DFT results

Within LDA, a 5-layer stack of BN in Ab Ca Ab Ba Ac stacking (sites lettered from the bottom, anions in capitals) (remark: not checked against measurements) is found to have an E_v vs. top-surface vacuum level of -5.883 eV and an E_CBM w.r.t. the vacuum above the top surface of -1.848 eV.
the gas-phase dissociative ionization e⁻ + FeCp(NH2) → FeCp + NH2⁺ + 2 e⁻ was studied in PBE0-D3(BJ)//ωB97X-D3(BJ) (remark: not checked against measurements; a ground state's spin is unsure), where its thermochemical threshold E_th(0 K) equals 14.62 eV.
Within r2SCAN-D4//ωB97X-D3(BJ), the gas-phase dissociative ionization e⁻ + Nb(OEt)5 → Nb(OEt)4 + OEt⁺ (rearranged) + 2 e⁻ (remark: not checked against measurements) is found to have a thermochemical threshold E_th(0 K) of 10.28 eV.
the cyclic adsorbate cyclo[CCCH(O)CHCHCH] on a Ru(10-15) slab was studied in rev-vdW-DF2, where its net Bader charge of the adsorbate equals -1.31 e, its work-function difference between the surface with and without the adsorbate, one adsorbate per 1.35 nm² equals -0.39 eV and its ω_max of the adsorbate (harmonic) equals 3046 1/cm.
the gas-phase dissociation GaMe2(SiCl3) → GaMe(SiCl3) + CH3 was studied in ωB97M-V//ωB97X-D3(BJ) (remark: not checked against measurements), where its dissociation energy at 0 K equals 3.18 eV.
Within r2SCAN, dissolved W in NiSi [Pnma] (rich limits set by the pure elements or spontaneous vacancies, ignoring other compounds) (remark: not checked against measurements) is found to have a Ni-rich equilibrium activation enthalpy of interstitial diffusion, with its most stable site as the zero of energy of 3.72 eV and a Si-rich equilibrium activation enthalpy of interstitial diffusion, with its most stable site as the zero of energy of 4.67 eV.
Within transition-state theory on r2SCAN+rVV10, the reaction N-H* + Hf(MeCp)2Me(OMe) → N-Hf(MeCp)2Me* + MeOH (Hf(MeCp)2Me(OMe) = methoxo(methyl)bis(methylcyclopentadienyl)hafnium) at a full inhibitor layer of acetic acid (bound by AcOH + NH2* → C2H3O2* + NH3; 4.3 per nm²) on amorphous Si3N4 with 4.3 NH2 and 4.3 NH per nm² (1.16 nm² cell, gas at 10 Pa) (remark: not checked against measurements; a spectator ligand has slipped on or left its metal; its edge-sharing tetrahedra may be unusually reactive; one patch of a glass that a learned potential made; the slab has a lower form; with estimated vibrations) is found to have a common logarithm of k_des in s⁻¹ for the volatile product at 250 °C of 11.7 and a log10 γ (γ = reaction probability per collision) at 250 °C of -23.9.
Within r2SCAN+rVV10, a shorted FeCAP made of (111)-oriented Pca21 Hf0.5Zr0.5O2 and Ru(0001) electrodes (6 cation planes thick, ordered alloy, hcp Ru strained to fit the film, abrupt single-domain model, polarization counted from cubic fluorite, with 1/2 O removed for each outermost cation at its top interface, polarized away from the top interface, at the interface that the polarization points toward) (remark: not checked against measurements) is found to have an interfacial Hf–Ru contact density (Hf in the film, Ru in the electrode) of 13.3 per nm², a shortest Hf(film)–Ru(electrode) distance of 2.97 Å and a mean contact distance d(Hf_film–Ru_electrode) of 3.28 Å.
Within LC-ωPBE-D3(BJ)/SMD//B3LYP-D4, the aqueous reaction NH2OH + Al(OH)2(NHAl(OH)2(H2O))(H2O) → Al(OH)2(ONH2)(H2O) + Al(OH)2(NH2)(H2O) (undissociated molecules at 1 mol/L in pure water, no explicit solvent) (remark: checked against only a few measurements) is found to have a G(products) − G(reactants) at 25 °C of -57.4 kJ/mol.
Within r2SCAN, an As DB with three Ga back bonds near the HfO2/(110) GaAs interface (1.2 Å into the GaAs from interface 2, the lower (110) face of GaAs against HfO2, total charge +1, reaction: among the atoms of As-H + H on an anion, a step that breaks As-H and O-H and forms As-H and As-H) (remark: one path at one site in one model; a more direct path may be much lower; not checked against measurements) is found to have a forward activation energy of 1.41 eV.
the NH3* + F* -> NH2* + HF* step on the Si-terminated NbSi2(10-12) slab was studied in harmonic transition-state theory on optB88-vdW//rev-vdW-DF2 (remark: the same calculation in rev-vdW-DF2 missed its lab check on barriers), where its log10(k_f/s⁻¹) at 200 °C, per site at unit coverages equals 0.3, its log10(k_f/s⁻¹) at 300 °C, per site at unit coverages equals 2.4, its log10(k_f/s⁻¹) at 400 °C, per site at unit coverages equals 3.9 and its lg(k_rev/s⁻¹) at 300 °C, site-normalised, unit coverages equals 6.9.
Within rev-vdW-DF2 on r2SCAN+rVV10 geometries, single Sr atom on freestanding pristine monolayer 1T-ZrS2 (remark: not checked against measurements; may not be converged; assumes that the spin changes freely) is found to have an E_b for penetration through the sheet, from the landing site of 5.07 eV.